Computed values

crystal	space group	case	functional	remark	result
Bi$_2$Sb$_2$Se$_3$STe$_2$	Pm	-	PBE+D3(BJ)	-	unit cell dimension a 7.180 Å; length of lattice vector b 4.144 Å; lattice parameter c 9.869 Å; ρ$_{calc}$ 6.907 g cm⁻³; average nearest-neighbor distance ⟨d$_{NN}$⟩ 2.849 Å; conventional-cell β 103.9 °
WS$_2$ (tungsten disulfide)	P6$_3$/mmc	uniaxially strained by +2.4% along [11$\bar{2}$0], zero transverse strain	PBE+D3(BJ)	doubtful	m$_e$* 0.55 m_e
Ga$_4$P$_2$AsSb	Amm2	uniaxially strained by +3% along [100], zero transverse strain	r2SCAN	-	total energy per atom referenced to zero strain 8.597 meV per atom; stress along the uniaxial loading direction (positive for tension) 3.908 GPa
Heusler MnNi$_2$Ge	-	-	SevenNet-0 (machine-learned potential)	without LO-TO splitting	highest Γ-point phonon frequency 214 cm⁻¹
Zr$_3$Si$_3$N$_8$	R3	-	LDA	doubtful: it includes the strain energy of another functional's geometry	formation energy -1.66 eV per atom
Sr$_3$CaCr$_4$O$_{12}$	Pm	-	r2SCAN	-	net spin moment 0.00 μ_B/atom
Al$_3$P$_2$As	P3m1	-	PBEsol+D3(BJ)	without LO-TO splitting	highest Γ-point phonon frequency 447 cm⁻¹
Cd$_2$ZnTe$_3$	I$\bar{4}$m2	-	PBEsol	-	lowest optical phonon frequency at Γ (imaginary shown as negative) 29.39 cm⁻¹
CaPtBi	P$\bar{6}$m2	pressurized to 2 GPa	PBEsol	-	unit cell dimension a 4.699 Å; lattice parameter c 3.572 Å; ρ$_{calc}$ 10.80 g cm⁻³; average nearest-neighbor distance ⟨d$_{NN}$⟩ 2.891 Å; Ca-site bond length averaged over the 12 nearest neighbours 3.248 Å
Co$_2$RuSi	Fm$\bar{3}$m	-	LDA	-	ρ$_{calc}$ 9.119 g cm⁻³; average nearest-neighbor distance ⟨d$_{NN}$⟩ 2.445 Å; unit cell dimension a 5.645 Å; Ru-site bond length averaged over the 8 nearest neighbours 2.445 Å
Co2Ni2SiGe3	Pm	+1.6% biaxial strain in the (001) plane, other dimensions held	r2SCAN	-	calculated band gap 0.00 eV
Sb$_4$SeS	P3m1	-	rev-vdW-DF2	-	mean atomic volume 27.5 A^3/atom
LaPt$_3$B	P6/mmm	+0.8% (0001) biaxial strain	r2SCAN	-	mean atomic volume 17.6 A^3/atom
delafossite copper aluminum oxide	R$\bar{3}$m	-	LDA	-	calculated E$_g$ (direct) 2.559 eV
YAlO$_3$ (yttrium orthoaluminate)	R$\bar{3}$c	-	PBE0@PBE	-	calculated E$_g$ (direct) 7.814 eV
SrCaMg$_4$	P6$_3$mc	-3% (0001) biaxial strain	PBEsol	-	calculated band gap 0.00 eV